DFT results

gas-phase dissociative ionization e⁻ + Ru(OMe)2 → Ru(OMe)⁺ + OCH3 + 2 e⁻ by CCSD(T)//ωB97X-D3(BJ) (remark: not checked against measurements) → thermochemical threshold energy at 0 K 10.88 eV
Ti(OH)⁺ + O + 2e⁻ channel in electron ionization of gaseous TiO(OH) by PBE0-D3(BJ)//ωB97X-D3(BJ) (remark: not checked against measurements; an electronic state is unsure) → thermochemical threshold energy at 0 K 13.11 eV
dissociative electron attachment to gas-phase SiN producing Si⁻ and N, parent molecule: silicon mononitride by r²SCAN-D4//ωB97X-D3(BJ) (remark: not checked against measurements) → thermochemical threshold energy at 0 K 3.00 eV
gas-phase dissociative ionization e⁻ + Hf(OMe)4(PH3) → Hf(OMe)4⁺ + PH3 + 2 e⁻ by B2GP-PLYP-D3(BJ)//ωB97X-D3(BJ) (remark: not checked against measurements) → thermochemical threshold energy at 0 K 9.35 eV
gas-phase dissociative ionization e⁻ + AlMe(OSiMe3) → Al(OSiMe3)⁺ + CH3 + 2 e⁻ by B2GP-PLYP-D3(BJ)//ωB97X-D3(BJ) (remark: not checked against measurements) → thermochemical threshold energy at 0 K 9.79 eV
gas-phase ion-pair formation e⁻ + SbH2(SMe) → SbH2⁺ + SMe⁻ + e⁻ by B2GP-PLYP-D3(BJ)//ωB97X-D3(BJ) (remark: not checked against measurements) → thermochemical threshold energy at 0 K 9.23 eV
electron-attachment-induced cleavage of vapor-phase PO2I into neutral PO2 and the atomic iodine anion by PBE0-D3(BJ)//ωB97X-D3(BJ) (remark: not checked against measurements) → thermochemical threshold energy at 0 K -0.72 eV
gas-phase dissociative electron attachment e⁻ + BMe2(CH2tBu) → BMe(CH2tBu) + CH3⁻ by r²SCAN-D4//ωB97X-D3(BJ) (remark: not checked against measurements) → thermochemical threshold energy at 0 K 4.07 eV
the gas-phase dissociative ionization e⁻ + SbFBr2 → SbBr2⁺ + F + 2 e⁻ by B2GP-PLYP-D3(BJ)//ωB97X-D3(BJ) (remark: not checked against measurements) → thermochemical threshold energy at 0 K 12.55 eV
gas-phase dissociative electron attachment e⁻ + In(SiMe3)Cl2 → InCl2 + SiMe3⁻ by r²SCAN-D4//ωB97X-D3(BJ) (remark: not checked against measurements) → thermochemical threshold energy at 0 K 1.95 eV
the gas-phase ion-pair formation e⁻ + RuFCl2 → RuFCl⁺ + Cl⁻ + e⁻ by B2GP-PLYP-D3(BJ)//ωB97X-D3(BJ) (remark: not checked against measurements; an electronic state is unsure) → thermochemical threshold energy at 0 K 8.87 eV
process e⁻ + PH2(SH) → PH2⁻ + SH (DEA, gas phase) by PBE0-D3(BJ)//ωB97X-D3(BJ) (remark: not checked against measurements) → thermochemical threshold energy at 0 K 1.66 eV
gas-phase dissociative electron attachment e⁻ + BMe(OH) → B(OH) + CH3⁻ by r²SCAN-D4//ωB97X-D3(BJ) (remark: not checked against measurements) → thermochemical threshold energy at 0 K 2.69 eV
gas-phase dissociative ionization e⁻ + HfCl2(NEt2) → HfCl(NEt2) + Cl⁺ + 2 e⁻ by PBE0-D3(BJ)//ωB97X-D3(BJ) (remark: not checked against measurements; the spin-orbit correction may lower a closed shell slightly too much) → thermochemical threshold energy at 0 K 18.24 eV
the gas-phase ion-pair formation e⁻ + CMe → C⁻ + CH3⁺ + e⁻ by r²SCAN-D4//ωB97X-D3(BJ) (remark: not checked against measurements) → thermochemical threshold energy at 0 K 12.31 eV
HCHO⁺ + H + 2e⁻ channel in electron ionization of gaseous CH2OH, parent molecule: hydroxymethyl radical by CCSD(T)//ωB97X-D3(BJ) (remark: not checked against measurements) → thermochemical threshold energy at 0 K 12.06 eV
e + AlCl(NCO) → NCO + AlCl+ + 2e (dissociative ionization, gas phase) by PBE0-D3(BJ)//ωB97X-D3(BJ) (remark: not checked against measurements) → thermochemical threshold energy at 0 K 12.38 eV
the gas-phase dissociative electron attachment e⁻ + SiH3Ph → SiH2Ph + H⁻ by ωB97M-V//ωB97X-D3(BJ) (remark: not checked against measurements) → thermochemical threshold energy at 0 K 3.10 eV
gas-phase dissociative ionization e⁻ + SH(NEt2) → SH + NEt2⁺ (rearranged) + 2 e⁻ by PBE0-D3(BJ)//ωB97X-D3(BJ) (remark: not checked against measurements) → thermochemical threshold energy at 0 K 7.58 eV
gas-phase dissociative ionization e⁻ + Si(O)HMe → SiHMe⁺ + O + 2 e⁻ by PBE0-D3(BJ)//ωB97X-D3(BJ) (remark: not checked against measurements) → thermochemical threshold energy at 0 K 14.51 eV
fragmentation of a free TaO molecule into Ta⁺ + O⁻ by inelastic electron scattering by PBE0-D3(BJ)//ωB97X-D3(BJ) (remark: not checked against measurements; an atom's spin-orbit lowering may be too small) → thermochemical threshold energy at 0 K 13.79 eV
gas-phase dissociative ionization e⁻ + GaMe2(OMe) → GaMe(OMe) + CH3⁺ + 2 e⁻ by CCSD(T)//ωB97X-D3(BJ) (remark: not checked against measurements) → thermochemical threshold energy at 0 K 13.04 eV
dissociative electron capture by gaseous GaCl2(NH3) to form atomic chlorine and GaCl(NH3)⁻ (a loose cluster of fragments) by ωB97M-V//ωB97X-D3(BJ) (remark: not checked against measurements) → thermochemical threshold energy at 0 K 2.52 eV
gas-phase dissociative electron attachment e⁻ + PEt3 → PEt2 + C2H5⁻ by ωB97M-V//ωB97X-D3(BJ) (remark: not checked against measurements) → thermochemical threshold energy at 0 K 3.28 eV
gas-phase dissociative ionization e⁻ + MoCpCl2 → MoCpCl + Cl⁺ + 2 e⁻ by PBE0-D3(BJ)//ωB97X-D3(BJ) (remark: not checked against measurements) → thermochemical threshold energy at 0 K 16.88 eV
dissociative electron attachment to gas-phase Zr(O)H2 yielding Zr(O)H⁻ + H by CCSD(T)//ωB97X-D3(BJ) (remark: not checked against measurements; some of this molecule's thresholds have a large triples correction; spin-contaminated) → thermochemical threshold energy at 0 K 1.61 eV
the gas-phase ion-pair formation e⁻ + GaF2(OH) → GaF(OH)⁺ + F⁻ + e⁻ by r²SCAN-D4//ωB97X-D3(BJ) (remark: not checked against measurements) → thermochemical threshold energy at 0 K 10.45 eV
gas-phase dissociative ionization e⁻ + allyl → CH2=C=CH2 + H⁺ + 2 e⁻, parent molecule: allyl radical by PBE0-D3(BJ)//ωB97X-D3(BJ) (remark: not checked against measurements) → thermochemical threshold energy at 0 K 16.12 eV
gas-phase dissociative ionization e⁻ + GeH2(OMe) → GeH(OMe)⁺ + H + 2 e⁻ by CCSD(T)//ωB97X-D3(BJ) (remark: not checked against measurements) → thermochemical threshold energy at 0 K 10.57 eV
gas-phase dissociative electron attachment e⁻ + Si(OMe)3(OtBu) → Si(OMe)3⁻ + OtBu by PBE0-D3(BJ)//ωB97X-D3(BJ) (remark: not checked against measurements) → thermochemical threshold energy at 0 K 3.83 eV
the gas-phase dissociative electron attachment e⁻ + BH3(OH2) → BH2(OH2) + H⁻ by ωB97M-V//ωB97X-D3(BJ) (remark: not checked against measurements) → thermochemical threshold energy at 0 K 3.66 eV
process e⁻ + SiH3(NSi2H6) → SiH3⁻ + NSi2H6 (DEA, gas phase) by r²SCAN-D4//ωB97X-D3(BJ) (remark: not checked against measurements) → thermochemical threshold energy at 0 K 3.02 eV